Task: estimate the rev-vdW-DF2 result for the reaction Rh(cod)(Cp)* → Rh(Cp)* + cod* on Rh(111) (cod: 1,5-cyclooctadiene) (remark: DFT didn't follow the whole path).
Answer: TS Rh···C distance (bond cleavage) 2.22 Å, abs(ν$_{imag}$) at the TS, rigid slab 199 cm-1, total net Bader charge of the adsorbed species in the TS geometry 0.29 e and zero-point energy contribution to the forward activation barrier -0.16 eV